With r²SCAN+rVV10, we obtain for orthorhombic SrY2Te4 in Pnma, orthorhombic an E_form of -1.79 eV/atom.

With r²SCAN, we obtain for trigonal WReN2 in P-3m1, trigonal a magnetic moment of 0.00 μB/atom.